Relaxed structures from a DFT study of interstitial H near the interface of ZrO2/SiO2 on Si(001)

They can include metastable forms and reference structures, such as a clean host or a free molecule. Learned potentials proposed many of the starting structures, and made any amorphous part.

A periodic cell (H9O260Si244Zr66, net moment 1 μB), relaxed in HSE06:
579
Lattice="10.8885 10.8885 0 -10.8885 10.8885 0 1.0815 -0.3679 38.1182" pbc="T T T"
O -2.56 8.102 0.233
O -8.03 13.602 0.173
O 2.86 13.603 0.188
O -2.562 18.989 0.242
Si -1.42 9.257 0.284
Si -6.852 14.724 0.303
Si 4.034 14.73 0.32
Si -1.424 20.145 0.298
Si 1.6 1.714 0.432
Si 2.008 7.04 0.392
Si 1.6 12.605 0.446
Si 2.009 17.931 0.395
Si -3.679 6.963 0.518
Si -6.779 9.378 0.453
Si 4.108 9.376 0.453
Si -3.683 17.851 0.526
Si -1.706 3.565 0.642
Si -3.379 12.671 0.589
Si 7.511 12.677 0.599
Si -1.707 14.451 0.642
Si 0.249 8.139 1.568
Si -8.057 10.933 1.644
Si 2.833 10.931 1.648
Si 0.249 19.026 1.573
Si 3.03 5.448 1.734
Si -2.404 10.894 1.735
Si 8.481 10.896 1.742
Si -5.212 13.656 1.677
Si 5.677 13.659 1.687
Si 3.026 16.34 1.744
Si -2.574 5.376 1.826
Si -5.248 8.182 1.77
Si 5.637 8.183 1.775
Si -2.575 16.262 1.828
Si 0.108 2.749 1.872
Si 0.105 13.64 1.88
Si -1.097 6.786 3.017
Si -9.356 9.525 3.022
Si 1.531 9.523 3.023
Si -6.614 12.258 2.999
Si 4.275 12.257 3.004
Si -1.098 17.672 3.021
Si 1.564 4.147 3.085
Si -6.544 6.792 3.149
Si 4.342 6.788 3.147
Si -3.851 9.562 3.069
Si 7.035 9.563 3.074
Si 1.561 15.038 3.093
Si -1.101 1.284 3.213
Si -3.959 4.099 3.183
Si -1.103 12.17 3.214
Si -3.963 14.983 3.18
Si -7.972 8.183 4.407
Si -2.479 8.156 4.392
Si 2.914 8.18 4.408
Si -5.255 10.907 4.404
Si 5.633 10.908 4.41
Si -7.957 13.62 4.397
Si 2.932 13.62 4.401
Si -2.48 19.045 4.394
Si -2.534 2.7 4.459
Si 0.218 5.479 4.459
Si -10.629 10.828 4.516
Si 0.259 10.827 4.517
Si -2.537 13.586 4.458
Si 0.216 16.369 4.465
Si -5.242 5.459 4.558
Si -5.244 16.345 4.556
Si -1.152 4.085 5.793
Si 4.253 4.073 5.824
Si -3.828 6.828 5.824
Si 1.57 6.835 5.801
Si -6.599 9.537 5.782
Si -1.149 9.489 5.817
Si 4.288 9.535 5.783
Si -3.905 12.243 5.801
Si 6.986 12.245 5.802
Si -9.279 12.253 5.807
Si 1.608 12.252 5.808
Si -1.154 14.971 5.794
Si 4.255 14.962 5.826
Si -3.829 17.715 5.823
Si 1.572 17.727 5.801
Si -1.148 20.379 5.816
Si -2.523 10.878 7.135
Si 8.369 10.881 7.135
Si 0.217 2.722 7.152
Si -2.492 5.442 7.185
Si 2.913 5.465 7.157
Si 0.21 8.15 7.186
Si -5.223 8.185 7.158
Si 5.665 8.184 7.158
Si -7.933 10.9 7.18
Si 2.955 10.899 7.181
Si -5.249 13.61 7.16
Si 0.216 13.61 7.152
Si 5.642 13.611 7.163
Si -2.493 16.33 7.184
Si 2.915 16.356 7.157
Si 0.211 19.042 7.186
Si -1.168 1.359 8.497
Si -3.885 4.078 8.52
Si 1.563 4.109 8.512
Si -6.59 6.806 8.513
Si 4.298 6.803 8.511
Si -9.313 9.526 8.519
Si -3.859 9.54 8.524
Si 1.575 9.521 8.518
Si 7.033 9.541 8.521
Si -1.17 12.244 8.494
Si -6.572 12.261 8.545
Si 4.318 12.26 8.546
Si -3.888 14.964 8.516
Si 1.565 14.999 8.508
Si -1.142 6.801 8.559
Si -1.141 17.69 8.555
Si 0.171 10.862 9.846
Si 11.062 10.866 9.85
Si 2.956 2.78 9.859
Si -5.236 5.443 9.884
Si 0.213 5.436 9.909
Si 5.652 5.441 9.882
Si -7.931 8.18 9.881
Si -2.521 8.17 9.902
Si 2.956 8.175 9.88
Si 8.372 8.172 9.899
Si -5.192 10.906 9.891
Si 5.702 10.906 9.891
Si -2.539 13.591 9.872
Si 8.353 13.594 9.878
Si 2.958 13.671 9.857
Si 0.217 16.328 9.903
Si 1.564 1.378 11.096
Si 1.565 12.263 11.085
Si -1.203 4.086 11.224
Si -3.899 6.812 11.248
Si 1.59 6.815 11.24
Si 6.994 6.81 11.239
Si -6.529 9.532 11.225
Si 4.366 9.523 11.218
Si -1.2 14.971 11.207
Si 1.59 17.708 11.238
Si 4.319 4.101 11.292
Si -1.18 9.534 11.284
Si 9.711 9.535 11.285
Si -3.86 12.242 11.307
Si 7.031 12.245 11.31
Si 4.32 14.992 11.293
Si -7.917 10.976 12.427
Si 2.979 10.972 12.408
Si 0.173 13.539 12.441
Si 0.176 2.655 12.456
Si -2.55 5.463 12.61
Si 2.971 5.512 12.63
Si 0.221 8.168 12.597
Si -2.54 16.348 12.591
Si 2.97 16.407 12.629
Si 0.226 19.061 12.6
Si -5.204 8.178 12.663
Si 5.692 8.169 12.659
Si -2.556 10.845 12.717
Si 8.337 10.847 12.718
Si -5.207 13.616 12.679
Si 5.682 13.619 12.682
Si 1.531 4.045 13.731
Si 1.681 9.601 13.742
Si 1.528 14.928 13.711
Si -9.218 9.608 13.767
Si -1.1 12.211 13.938
Si 4.282 12.2 13.941
Si 9.787 12.213 13.947
Si -1.157 6.823 13.963
Si -6.61 12.21 13.955
Si -3.86 15.003 14.04
Si -1.152 17.703 13.951
Si -6.637 6.925 14.082
Si 4.268 6.904 14.08
Si 7.01 15.01 14.063
Si -3.879 9.479 14.179
Si 7.015 9.474 14.173
Si 2.621 2.529 15.098
Si 0.044 5.18 15.092
Si 2.619 13.407 15.069
Si 0.05 16.062 15.081
Si 0.564 0.192 15.181
Si -2.162 2.962 15.22
Si -7.605 8.791 15.246
Si 3.291 8.771 15.216
Si 5.103 10.4 15.241
Si 0.571 11.071 15.152
Si -2.156 13.848 15.216
Si 5.88 5.747 15.346
Si -5.785 10.41 15.251
Si -5.036 5.773 15.354
Si 8.254 7.844 15.496
Si -2.643 7.851 15.51
O 1.566 1.4 15.625
O 1.566 12.28 15.612
O -1.05 4.084 15.687
O -1.042 14.967 15.684
O -3.821 6.767 15.794
O 7.073 6.765 15.791
H 0.822 5.798 16.187
H 0.839 16.684 16.165
O 3.033 3.349 16.438
O 3.038 14.243 16.399
O 0.311 10.231 16.539
H 5.374 10.824 16.645
O -2.708 13.087 16.552
O 8.194 13.077 16.558
O 0.316 21.15 16.581
O 2.502 8.65 16.68
O -8.378 8.697 16.721
H -5.505 10.836 16.652
O 5.197 5.338 16.764
O 5.126 16.32 16.772
O -1.992 8.105 17.008
O -1.968 18.985 16.986
Si 1.289 9.359 17.511
Si 1.293 20.283 17.562
Si 2.581 14.291 17.947
O 6.487 14.45 17.898
Si 2.586 3.412 17.991
Si 7.875 13.63 18.046
O -4.43 14.331 18.019
O -0.821 16.83 18.034
O 1.076 4.029 18.132
O -0.859 5.949 18.064
Si -2.993 13.584 18.065
O 1.075 14.905 18.101
Si -1.091 7.539 18.246
O 0.357 8.252 18.219
Si -5.543 15.49 18.182
Si 5.319 15.532 18.16
Si -1.077 18.415 18.229
O 0.355 19.159 18.243
O -1.658 3.514 18.519
O 2.627 12.797 18.53
O -1.66 14.409 18.509
O -8.229 12.817 18.599
O 3.83 15.076 18.643
O 3.835 4.222 18.664
Si -0.384 4.527 18.699
O -8.948 10.305 18.729
O 1.949 10.275 18.664
Si -0.376 15.407 18.68
O -3.255 12.354 19.052
O 7.481 12.458 19.055
O 5.99 5.528 19.346
O -4.968 5.53 19.371
Si 2.017 11.665 19.479
Si -8.82 11.685 19.568
O -1.8 7.837 19.703
O -1.828 18.644 19.674
O 0.516 12.164 19.882
O 0.596 1.334 20.001
O 6.724 10.138 20.018
O -4.192 10.118 20.085
O -0.189 4.742 20.277
Si 7.58 11.491 20.334
O -0.165 15.609 20.261
Si -3.296 11.454 20.38
O 9.174 11.19 20.5
O -1.724 11.123 20.695
O 2.884 11.499 20.824
Si -4.562 5.194 20.902
O -7.918 11.491 20.89
Si -4.496 16.059 20.877
Si -0.475 1.071 21.157
O -3.119 4.551 21.202
Si -0.414 11.923 21.162
O -3.046 15.435 21.198
Si -1.685 8.036 21.312
Zr 6.038 8.802 21.283
Si -1.651 18.877 21.275
Zr -4.929 8.837 21.38
O -5.609 15.037 21.497
O 5.194 15.047 21.525
O 6.35 6.635 21.576
O -4.582 6.678 21.567
O 3.254 5.772 21.73
O 7.146 12.147 21.734
O -3.822 12.152 21.728
O 3.226 16.738 21.698
O -0.529 19.884 21.671
O -0.565 9.012 21.812
Zr -1.189 4.483 21.899
O -6.782 8.296 21.928
Zr -1.129 15.366 21.904
O -0.872 2.43 22.014
O 4.19 8.244 21.991
O -0.797 13.289 22.01
O -1.568 6.608 22.116
O 7.874 8.522 22.055
O -3.057 8.57 22.093
O -1.511 17.474 22.131
O 2.845 3.164 22.204
O 1.607 7.777 22.204
O 2.722 14.129 22.209
Si 3.776 15.332 22.245
O 1.518 18.614 22.246
Si 3.888 4.374 22.254
O 0.193 0.316 22.43
Si 3.046 7.195 22.45
O 0.452 11.243 22.374
H 5.135 13.288 22.38
Si 2.995 18.143 22.451
O 5.607 10.152 22.641
O -5.509 10.315 22.674
Zr 2.885 11.949 22.74
Zr -7.74 11.948 22.808
O 4.814 12.708 23.093
O 0.389 4.819 23.232
Zr 0.743 9.245 23.248
Zr 0.681 20.153 23.217
O 0.394 15.723 23.273
Zr -3.324 6.663 23.385
O -8.302 9.995 23.367
Zr -3.301 17.49 23.376
O 2.674 10.026 23.456
Zr -4.309 11.777 23.628
Zr 6.659 11.776 23.65
O -6.017 12.838 23.684
O 1.643 1.84 23.841
O 3.857 4.591 23.908
O -4.472 5.09 23.879
O 1.569 12.814 23.938
O 3.805 15.55 23.892
O -4.418 15.884 23.942
O -2.06 4.863 23.978
O -2.036 15.771 24.02
Zr -0.42 1.544 24.093
O 3.354 7.181 24.11
O -5.018 7.672 24.122
Zr 4.549 9.147 24.132
Zr -0.452 12.501 24.096
O -2.477 12.915 24.107
O 3.325 18.153 24.119
O 5.906 7.562 24.166
O 8.464 12.743 24.244
Zr 1.855 3.853 24.256
Zr -6.467 9.258 24.251
Zr 1.859 14.786 24.338
O 0.57 7.83 24.749
Zr -0.492 6.011 24.837
O -0.252 10.662 24.821
Zr -0.497 16.941 24.848
O 0.552 18.747 24.774
O -2.176 7.43 24.874
O 10.682 10.612 24.86
O -2.195 18.325 24.867
O -4.662 10.188 25.006
O 6.165 10.156 25.021
Zr 7.409 14.471 24.989
Zr 5.029 5.907 25.101
Zr 5.008 16.885 25.08
O -7.176 11.208 25.217
Zr -3.378 14.522 25.163
O 0.131 3.105 25.362
O 3.721 11.563 25.369
O 0.05 14.02 25.416
O 1.376 5.505 25.55
O -4.315 12.595 25.637
O 1.338 16.423 25.608
O 6.375 12.579 25.667
Zr -6.364 13.086 25.836
O 2.72 3.053 26.007
O 3.674 8.829 26.02
O 5.55 15.009 25.987
Zr 2.145 7.337 26.111
O 2.674 14.03 26.087
O -5.311 14.909 26.07
Zr 2.109 18.255 26.123
O -7.195 8.783 26.152
Zr 4.534 13.226 26.356
O -4.224 6.307 26.45
O 6.686 6.268 26.468
O 3.758 6.071 26.638
O -2.291 9.769 26.636
O 8.573 9.754 26.618
O 3.713 16.955 26.629
O -1.119 5.994 26.71
O -1.14 16.917 26.73
Zr -2.602 7.571 26.885
Zr 8.271 7.593 26.889
Zr 10.475 10.43 26.921
Zr -0.376 10.45 26.916
Zr -4.088 10.647 26.892
Zr 6.738 10.639 26.883
O 1.469 0.805 27.007
O -2.992 3.656 27.001
O 1.258 9.141 26.979
Zr 3.03 10.495 26.963
O 1.444 11.705 27.039
O 1.255 20.038 27.022
Zr -7.88 10.484 27.06
O -2.909 14.654 27.067
O -0.948 1.475 27.154
O -0.982 12.368 27.172
Zr 0.931 2.744 27.271
Zr 0.923 13.643 27.297
O -6.182 11.789 27.481
O -4.399 8.819 27.711
O 6.466 8.823 27.742
O 4.774 11.554 27.655
Zr 6.492 15.724 27.927
Zr -4.403 15.81 28.037
O 1.888 6.89 28.17
O -0.935 7.927 28.154
O 1.853 17.803 28.204
O -0.945 18.853 28.162
O -0.527 3.931 28.324
O -3.631 12.031 28.32
O 5 14.167 28.289
O 7.316 11.938 28.351
O -0.504 14.836 28.363
O 2.239 3.783 28.461
Zr 8.848 13.384 28.505
O 2.284 14.66 28.502
Zr 3.337 5.491 28.639
O -2.889 6.133 28.642
Zr -2.014 13.392 28.554
O -5.986 14.552 28.609
Zr 3.258 16.44 28.635
O -2.889 17.084 28.699
Zr -0.953 5.875 28.893
Zr -0.961 16.786 28.903
O -5.724 6.29 28.976
O 5.19 6.385 29.004
O -8.128 9.691 29.034
O 2.805 9.671 28.984
O -0.278 10.339 29.014
O 10.598 10.368 29.022
Zr 0.833 8.523 29.106
Zr 0.785 19.444 29.149
Zr -5.29 12.778 29.354
O 0.898 1.896 29.534
Zr -5.121 8.255 29.535
Zr 5.667 12.575 29.467
Zr 5.765 8.31 29.584
O 0.892 12.781 29.552
O 7.261 14.324 29.573
O -3.599 14.353 29.577
O -5.486 10.445 29.791
O 5.426 10.474 29.979
O -7.155 12.39 30.049
O 3.724 12.371 30.08
O 0.165 6.972 30.259
O 0.144 17.857 30.275
Zr 2.35 2.97 30.363
O -1.649 12.75 30.441
O 9.238 12.77 30.424
Zr 2.359 13.842 30.397
O 2.873 5.118 30.525
O 2.923 15.984 30.539
O -3.524 8.181 30.552
O 7.372 8.201 30.586
Zr -7.262 10.346 30.671
Zr 3.531 10.326 30.683
Zr -0.011 11.38 30.748
Zr 10.867 11.407 30.756
O -1.339 4.653 30.937
O 0.974 9.379 31.023
O -1.352 15.534 30.953
O -6.462 8.445 31.052
O 4.38 8.449 31.072
O 0.877 20.271 31.059
O -5.04 13.381 31.427
O 5.833 13.39 31.458
Zr -2.976 14.141 31.583
Zr 7.918 14.15 31.56
O 1.942 0.877 31.778
O 1.066 3.699 31.847
O 1.94 11.764 31.804
O 1.062 14.599 31.849
Si -3.178 8.415 32.113
Si 7.705 8.423 32.148
O 3.525 3.405 32.228
Si -0.301 4.509 32.155
Si -0.308 15.398 32.166
O -3.807 4.948 32.273
Zr 0.287 7.899 32.312
O 3.506 14.28 32.27
O -3.817 15.83 32.284
Zr 0.263 18.789 32.342
O -1.704 7.886 32.359
O -1.011 10.965 32.448
O 2.415 18.113 32.444
O -1.722 18.758 32.411
O 2.414 7.221 32.46
O -3.431 9.964 32.479
O 7.463 9.971 32.514
O 9.876 11.002 32.467
Zr 2.523 5.195 32.646
Zr 2.518 16.084 32.649
Si -6.059 13.491 32.694
Si 4.823 13.493 32.731
O 0.347 5.84 32.781
O -3.055 12.603 32.814
O 7.824 12.618 32.806
O 0.343 16.726 32.796
O -7.676 9.851 32.858
O 3.193 9.852 32.888
O -4.356 7.601 32.96
O 6.512 7.604 32.976
Si -2.479 11.134 33.103
Si 8.408 11.156 33.116
O -6.641 12.019 33.069
O 4.246 12.024 33.125
O 4.744 5.959 33.17
Zr -6.816 7.968 33.159
Zr 4.071 7.974 33.169
Si -8.148 11.375 33.155
Si 2.741 11.379 33.187
O 4.753 16.852 33.166
O -1.085 3.608 33.286
Si -4.492 5.953 33.299
Si 6.387 5.952 33.307
O -1.087 14.492 33.295
O -5.457 14.191 34.04
O 0.295 8.713 34.124
O 5.428 14.21 34.065
O 0.293 19.612 34.146
O 1.93 0.778 34.489
O 1.918 11.675 34.511
O 2.427 5.221 34.605
O 2.433 16.118 34.607
O -3.683 5.839 34.709
O -2.627 10.953 34.725
O 8.258 10.977 34.737
O -3.688 16.729 34.715
Si -0.883 3.441 34.937
Si -0.887 14.325 34.947
O 3.415 7.625 35.019
O 3.415 18.521 35.011
O 0.635 2.873 35.294
O 0.633 13.772 35.309
O -1.626 7.459 35.446
O 3.493 2.518 35.531
O -1.24 4.908 35.504
O -2.076 13.38 35.454
O 8.809 13.4 35.457
O -1.254 15.788 35.516
O -1.624 18.343 35.46
Si 1.966 1.931 35.637
Si 2.44 6.463 35.637
Si -0.136 8.137 35.561
O 3.488 13.419 35.554
Si -5.772 13.667 35.566
Si 5.112 13.683 35.588
Si 2.445 17.36 35.639
Si -0.137 19.027 35.578
Si -2.393 6.053 35.681
Si -3.064 12.124 35.75
O -4.674 12.452 35.706
O 6.211 12.47 35.727
Si 1.962 12.83 35.656
Si -2.399 16.941 35.69
Si 7.822 12.145 35.762
O 0.938 6.991 35.928
O 0.942 17.882 35.935
O -0.086 9.213 36.808
O -5.449 14.663 36.818
O 5.434 14.679 36.839
O -0.088 20.102 36.823
O 1.885 1.23 37.097
O 2.867 5.896 37.099
O 1.881 12.126 37.114
O 2.875 16.789 37.099
O -3.019 5.993 37.177
O -3.028 16.884 37.185
O -2.729 11.669 37.254
O 8.163 11.683 37.261
H -0.149 3.62 37.429
H -5.051 9.583 37.361
H 5.837 9.583 37.362
H -0.144 14.511 37.434
O -6.782 7.881 38.097
O 4.106 7.878 38.094
